Computed values

Within PBEsol on HSE06 geometries, a substitutional Mn impurity at the B site in zinc-blende BN (charge 0, spin 2, about D2d symmetry, nucleus: B with 4 N at 1.54 to 1.58 Å, 2.6 Å from the atom with the most spin, mean of 8 alike) (remark: the ground state is unsure) is found to have an isotropic ¹¹B hyperfine coupling constant of 3.83 MHz, a b(¹¹B) (A∥ = a + 2b) of 1.32 MHz and a spin-up minus spin-down electron count in the atom's Voronoi cell of 0.018 electrons.